Formula, Space group, Case, Theory, Formation energy [eV/atom]
Bi25FeO40, "P23, cubic", -, r2SCAN+U, -1.4
NiBSb2, "I4/mmm, tetragonal", -, r2SCAN+rVV10, 0.1
AuGeSe3, P-1, -, r2SCAN+rVV10, -0.2
Cu2Se3, "P6_3/mmc, hexagonal", -, r2SCAN+rVV10, 0.0
GeIr2O6, P-31m, -, r2SCAN, -1.0
Cu3WO5, "Aem2, orthorhombic", -, r2SCAN+U, -1.3
Ti2RuO7, "Cmc2_1, orthorhombic", -, r2SCAN+rVV10, -2.3
Sr4O2(SO4)S, P-1, -, r2SCAN, -2.5
YNiHfN3, "C2/m, monoclinic", non-spin-polarized, r2SCAN, -1.4
CrGe3, "P-3m1, trigonal", -, r2SCAN, 0.1
AlRhTiO5, P2/c, no spin, r2SCAN+U, -2.5
ReMn2GeC, "Cmcm, orthorhombic", -, r2SCAN, 0.0
RuB3, "Pmm2, orthorhombic", -, r2SCAN, -0.2
Mn4Ni3Al, Imm2, -, r2SCAN, -0.3
GdBiO3, "P2_1/m, monoclinic", -, r2SCAN, -2.5
TiSn3Sb5, "Pmmm, orthorhombic", -, r2SCAN, -0.1
NaPmO2, R-3m, -, r2SCAN, -2.9
Zn3MoO6, "Pna2_1, orthorhombic", -, r2SCAN+rVV10, -1.8
Sr2ZnGeS5, "Pbca, orthorhombic", -, r2SCAN, -1.4
In3Al2N5, "P3, trigonal", -, r2SCAN, -0.6
RuV2O5, "P-1, triclinic", -, r2SCAN+U, -2.1
CsCuNi3O8, "P6_3/mmc, hexagonal", -, r2SCAN+U, -0.9
La2Rh3C2, C2/m, -, r2SCAN, -0.4
Ba2NiPdO5, "Cmmm, orthorhombic", -, r2SCAN+U, -1.8